r2SCAN meta-GGA predicts that ilmenite sodium niobium oxide has a shear modulus (Hill average) of 43.51 GPa, a Young's modulus (Hill average) of 111.9 GPa, an elastic constant C11 of 214.2 GPa, an elastic constant C12 of 104.3 GPa, an elastic constant C13 of 32.58 GPa and an elastic constant C33 of 102.4 GPa.